According to r²SCAN, an H interstitial defect near the SiO2–GaN(1-100) interface (1.3 Å into GaN from interface 2, charge +1 configuration bonded to 1 N, charge -1 configuration bonded to 3 Ga) (remark: one site in one model; one charge is only metastable; its depth differs with its charge; the same calculation in HSE06 missed its lab check) has an energy of the +1/-1 transition level relative to the valence-band edge of GaN of 2.42 eV.
According to HSE, a dangling bond on a Ga atom bonded to three N, with H added, near the interface of Si3N4 on the polar orientations of GaN (distance from interface 1 0.6 Å, within GaN, (0001) Ga-face in contact with Si3N4) (remark: one site in one model; one charge is only metastable; a lower structure may be missing; the passivant doesn't stay bonded at the defect; a form with H as a separate proton is probably lower; the defect moves or rebonds away from this site; this method missed its lab check) has an energy of the 0/-1 transition level relative to the valence-band edge of GaN of 5.13 eV.